DFT results

Mg3Cd5O8 (space group Pm) by LDA => calculated E_g^dir 0.292 eV